Simulation summary

compound & case & method & remark & result \\
\hline
otherwise Cl-passivated Si(001)-(2 × 1) surface & reaction AsH2C(CH3)3(g) → AsHC(CH3)3* + H* (dissociative adsorption) at the two atoms of one dimer (bare Si and bare Si), simulation box cross-sectional area: 2.36 nm2 & r²SCAN+rVV10 & this method missed its lab check on barriers & barrier height ΔE‡ referenced to the adsorbed reactant state 0.66 eV; E$_{TS}$ relative to the separated reactants -1.12 eV; ΔE‡_rev 1.47 eV \\
single-silanol-terminated (101) surface of α-cristobalite SiO$_{2}$ with a hydroxyl density of 4.9 nm⁻² & etch step (*O)3Si(OCH3) + HCl(g) → (*O)3SiCl + CH3OH(g) (HCl replacing OCH3), simulation box with 1.63 nm² in-plane area & HSE06-D3(BJ)//r²SCAN+rVV10 & r2SCAN+rVV10 missed its lab check on barriers & ΔE‡ relative to the adsorbed reactants 1.27 eV; barrier height relative to the separated reactants 0.79 eV; reverse barrier from the adsorbed products 0.90 eV \\